First-principles data

When a Zr substitutional on Nb in Li3LaNb4O12 (#204) (1 in 8) is calculated with HSE12, the density of states within about 0.4 eV of the Fermi energy is 0.128 states/eV per atom.
We ran HSE06 on the (010) surface of Cs2Cd2OSe2 (C2/m) (6.5 Å film) and found that its electron affinity χ is 2.35 eV.
We ran r2SCAN on a neutral Hg-site vacancy (next to 4 Te) in Hg5SSeTe3 (#8) (30-atom cell) (remark: doubtful: the moment doesn't fit the electron count, so bands are partly filled on this k-mesh) and found that its total spin magnetic moment of the cell is 0.658 μ_B and its largest atomic spin magnetic moment is 0.050 μ_B.
We ran r2SCAN on Ta4Mo3 (R-3m) and found that its unit-cell edge length a is 4.552 angstrom, its lattice parameter c is 19.77 angstrom, its ρ_calc is 14.21 g/cc, its ⟨d_NN⟩ is 2.747 angstrom and its shortest interatomic distance is 2.732 angstrom.